Compound  Symmetry  Case  Method  Remark  Result
the reaction CCHCHCH(O)CC* → CCHCHCHO* + C2* on Mo(321)  -  -  harmonic transition-state theory on RPBE//rev-vdW-DF2  the barrier may be too low, as DFT didn't follow the whole path  200 °C forward rate constant, log10(k/s⁻¹) 9.1; 300 °C forward rate constant, log10(k/s⁻¹) 9.9; 400 °C forward rate constant, log10(k/s⁻¹) 10.4; log10 of the reverse reaction rate per site in s⁻¹ at unit coverages and 300 °C 5.3
F–H bond cleavage in adsorbed HF, leaving F* and H*, on IrAl(110) with mixed Al/Ir termination  -  -  harmonic transition-state theory on r²SCAN+rVV10//rev-vdW-DF2  the same calculation in rev-vdW-DF2 missed its lab check on barriers  200 °C forward rate constant, log10(k/s⁻¹) 12.6; 300 °C forward rate constant, log10(k/s⁻¹) 12.5; 400 °C forward rate constant, log10(k/s⁻¹) 12.5; log10 of the reverse reaction rate per site in s⁻¹ at unit coverages and 300 °C 3.0; log10 of the reactive uptake coefficient per gas-surface collision at T = 300 °C -0.1
hydroxylated (-111) surface of monoclinic ZrO2 with 4.5 bridging OH groups per nm²  -  N atom (in C6H4N3; bonded to N and C; accepting an H bond from O) of reacted benzotriazole (split into C6H4N3 (on Zr) and H (on O)), coverage 0.75 × 10¹⁴ cm⁻²  r²SCAN+rVV10  other products may be lower  N–N bond length 1.32 angstrom; bond length d(N-C) 1.36 angstrom; H···A distance as acceptor A in O–H···A 1.67 angstrom; vertical position with respect to the top non-H surface atom prior to adsorption 1.5 angstrom
B2OsTa2  #128  geometry optimized at the r²SCAN level  DFT (PBEsol)  -  G/A (ballistic) across (001) 0.423 ×10¹⁵ S/m²; G/A (ballistic) across (100) 0.421 ×10¹⁵ S/m²; G/A (ballistic) across (110) 0.413 ×10¹⁵ S/m²; G/A (ballistic) across (101) 0.430 ×10¹⁵ S/m²; G/A (ballistic) across (111) 0.429 ×10¹⁵ S/m²
layer of adsorbed O atoms on Mo/Si-terminated tetragonal MoSi2(110)  -  1.25 nm² of surface per periodic cell  harmonic free energies on r²SCAN+rVV10//rev-vdW-DF2  not checked against measurements; rough, and ignores reactions; a lower bound, as no denser layer was counted  equilibrium surface coverage at 200 °C under 10 Pa of O2 16.8 per nm²; equilibrium surface coverage at 300 °C under 10 Pa of O2 16.8 per nm²; equilibrium surface coverage at 400 °C under 10 Pa of O2 16.8 per nm²
the aqueous reaction H2O + [SiH2(OH)(BH3)]⁻ → SiH2(OH)2 + [BH4]⁻  -  undissociated molecules at 1 mol/L in pure water, no explicit solvent  PBE0-D3(BJ)/SMD//B3LYP-D4  checked against only a few measurements  Gibbs free energy of reaction at 25 °C -87.7 kJ/mol
transition state of the gas-phase ligand metathesis of Ti(CH3)Cl3 with Si2H6 yielding TiHCl3 and CH3SiH2SiH3  -  on the singlet surface  ωB97X-D3(BJ)  -  absolute frequency of the imaginary mode 286 1/cm; Ti–Si distance for the extra bond between the two reactants 2.53 angstrom; Mayer bond order of the additional Ti–Si bond between the two reactants 0.53; Ti–H distance for the extra bond between the two reactants 2.14 angstrom; Mayer bond order of the additional Ti–H bond between the two reactants 0.19; total Hirshfeld charge of the reactant 1 fragment -0.13 e
Co(iPr-dad) adsorbed on Co/Si-terminated CoSi(100)  -  iPr-dad: 1,4-diisopropyl-1,4-diazabutadiene  rev-vdW-DF2  -  total net Bader charge summed over the adsorbate atoms -1.05 e; work function change upon adsorption at one adsorbate per 1.56 nm² -0.77 eV; harmonic ν_max of the adsorbate 3038 1/cm
amorphous HfO2 surface with an OH density of 6.7 nm⁻²  -  reaction SiMe(NMe2)3 → SiMe(NMe2)2* + NMe2* (SiMe(NMe2)3 = tris(dimethylamino)(methyl)silane), lateral cell area 1.19 nm², under 10 Pa of gas  transition-state theory on ωB97M-V//r²SCAN+rVV10  r2SCAN+rVV10 missed its lab check on sticking probabilities; one patch of a glass that a learned potential made; with estimated vibrations  decadic logarithm of the rate coefficient in s⁻¹ for reaction out of the adsorbed state at 250 °C -3.6
aluminum nitride  -  Si substitutional on N, charge +1, spin 1, about Cs symmetry, nucleus: Al with 4 N at 1.86 to 1.93 Å, 4.7 Å from the atom with the most spin, mean of 2 alike  PBEsol on HSE06 geometries  the isotropic part lacks core polarization  isotropic hyperfine parameter a for ²⁷Al 6.67 MHz; axial hyperfine coupling constant b of ²⁷Al with A∥ = a + 2b 1.07 MHz
OH⁻-mediated In–P bond scission in the InP model cluster In(OH)2(H2O)-PH2 in water  -  hydrolytic pathway, 1 M etchant, 3 added explicit waters  B3LYP-D4/C-PCM  this method missed its lab check; the metal has fewer neighbors than in many solids, so may react far more easily than its film; the metal may hold too few waters; ωB97M-V's barriers on metals are below measured ones  increase in Gibbs energy at 25 °C across the pair of points setting the barrier in ωB97M-V 135.8 kJ/mol
S substituting for Si at the (110) twin boundary in MnP-type NiSi  -  substituting for Si 3.3 Å from the boundary plane, one solute atom per 0.68 nm²  r2SCAN meta-GGA  not checked against measurements  segregation energy from substitutional solution in the NiSi bulk (negative when the solute is bound) 0.13 eV